{"formula": "wurtzite-type Al0.67Sc0.33N(0001) capacitor with N-terminated NbN(111) electrodes at zero bias", "case": "8 cation monolayers, zigzag-chain minority-cation order, rs-NbN epitaxially strained to the film, abrupt interfaces, single-domain state, values for the interface that P points away from", "xc": "r2SCAN+rVV10", "remark": "not checked against measurements; the electrode is strained by up to 5.0%; an electrode reconstructed", "areal density of contacts from the film's Sc to the electrode's Nb [per nm²]": 7.2, "shortest length of contacts from the film's Sc to the electrode's Nb [Å]": 3.18, "mean length of contacts from the film's Sc to the electrode's Nb [Å]": 3.18, "areal density of contacts from the film's Al to the electrode's Nb [per nm²]": 14.5, "shortest length of contacts from the film's Al to the electrode's Nb [Å]": 3.22, "mean length of contacts from the film's Al to the electrode's Nb [Å]": 3.25}